DFT results

r2SCAN+rVV10 predicts that the (10-11) surface of AgSbS2 in R-3 has a valence band maximum below the vacuum level of 4.93 eV.

r²SCAN gives the (111) triclinic Sc<sub>4</sub>Zr<sub>3</sub>O<sub>12</sub> surface in P-1 a valence band maximum below the vacuum level of 6.73 eV.

r2SCAN+rVV10 predicts that the (110) cubic Cs<sub>2</sub>RuOs(CN)<sub>6</sub> surface in Fm-3m has a valence band maximum below the vacuum level of 5.56 eV.

r²SCAN predicts that the (110) tetragonal MgCo<sub>2</sub>O<sub>4</sub> surface in P4<sub>1</sub>22 has a valence band maximum below the vacuum level of 5.02 eV.

r²SCAN gives the (102) monoclinic Ba<sub>2</sub>Si<sub>3</sub>O<sub>8</sub> surface in P2<sub>1</sub> a valence band maximum below the vacuum level of 3.91 eV.

r²SCAN predicts that the (100) surface of KHg2AlTe4 in I222 has a valence band maximum below the vacuum level of 5.72 eV.

r2SCAN+U gives the (011) surface of LaCuO3 in Cmme a valence band maximum below the vacuum level of 5.03 eV.

r²SCAN predicts that the (10-12) trigonal Ba<sub>8</sub>PtHf<sub>7</sub>O<sub>24</sub> surface in P-3m1 has a valence band maximum below the vacuum level of 4.16 eV.

Experimentally, SnO (P4/nmm) has an ionisation energy of 4.65 eV (film, p-type, measured in air, photoelectron spectroscopy in air). r²SCAN predicts that the (001) α-SnO surface in P4/nmm has a valence band maximum below the vacuum level of 4.50 eV.

r2SCAN+rVV10 gives a (111) slab of dry ice (CO<sub>2</sub>) a valence band maximum below the vacuum level of 9.23 eV.

r2SCAN+rVV10 gives the (11-20) rhombohedral KVCl<sub>6</sub> surface in R-3 a valence band maximum below the vacuum level of 7.56 eV.

r²SCAN predicts that the (001) surface of AgCu2TaSe4 in P-42m has a valence band maximum below the vacuum level of 4.46 eV.